DFT results

Formula  Space group  System  Theory  Remark  Result
reaction MoHCp(CO)3(g) → Mo(s) + 1/2 C2H4(g) + 2 C2H2(g) + 3 CO(g)  -  -  ωB97M-V with measured sublimation enthalpies  this method missed its lab check  reaction enthalpy at 298 K 4.80 eV
tetragonal dititanium nitride  #136  Ge diffusion via vacancies, Ti-site substitutional–vacancy pair, vacancy also on the Ti site  optB86b-vdW on r2SCAN geometries  not checked against measurements; activation energies built on it missed their lab check  migration barrier (along [001]) 2.80 eV; upper bound on the migration barrier (in all three dimensions) 3.10 eV; top of the highest hop in which the guest moves (above the lowest guest-vacancy pair) 1.18 eV
H-adsorbed Ir(100) (θ = 6.8 H/nm², initially adsorbate-free surface)  -  reaction H(g) → H(surface), 1.18 nm² supercell  RPBE//r2SCAN+rVV10  r2SCAN+rVV10 missed its lab check  mean reaction energy (from zero up to this coverage) -2.80 eV
In-Ga-Zn oxide (amorphous, 2:2:1 metal atomic ratio)  -  O atom (bonded to 2 In, 1 Ga and 1 Zn at 1.93 to 2.15 Å), quenched, defect-free, sample ID 3  LAK on r2SCAN geometries  such values missed their lab check; a learned potential made the glass  quadrupole coupling C_Q of ¹⁷O 2.52 MHz